DFT results

Crystal	Space group	Functional	Remark	E_form [eV per atom]
Fe3Pt2Pd3	No. 115	PBEsol	-	-0.10
MnIrP	No. 189	PBEsol	-	-0.46
SiCP2	P21	PET-OMat-S (machine-learned potential)	-	0.42
Sr2S3	No. 2	AM05	-	-1.53
TiMoNiGa5	No. 25	PBEsol	-	-0.31
CaFePtSi2	No. 119	PET-OMat-S (machine-learned potential)	-	-0.72
Nb4W3Mo2	No. 164	MS1	-	-0.11
Ba4ZnCd	P4/nmm	PET-MAD-S 1.6 (machine-learned potential)	-	-0.20
BaCaMg4Sb4	No. 65	LAK	doubtful: it includes the strain energy of another functional's geometry	-0.62
ZrWGe	No. 129	mBEEF	-	-0.48
WSn2PtTe8	No. 156	vdW-DF2	doubtful: it includes the strain energy of another functional's geometry	0.10
NbNi2Al5	No. 139	revTPSS	doubtful: it includes the strain energy of another functional's geometry	-0.53
AgAlS2	R3m	RPA@r²SCAN	-	-0.96
Y3NiZn2Al3	No. 189	SevenNet-l3i5 (machine-learned potential)	-	-0.55
AgInSn	No. 216	PBEsol	-	-0.03
ordered Cd0.2Hg0.8Se	No. 82	revTPSS	-	-0.23